Simulation summary

Q: What does the study of adsorption in HSE06 (starting from r²SCAN's structures) give for the (001) surface of HfZr9In2 (P4/mmm)?
A: The hybrid-DFT (HSE06) adsorption energy for *H is -1.08 eV, the OH adsorption energy (HSE06) is -2.042 eV and the HSE06-calculated ΔE_H* − ΔE_OH* is 0.96 eV.

Q: What does RPBE give for a Bi2Pd3S2(001) slab (C2/m)?
A: The E_ads(H) from RPBE is 0.55 eV.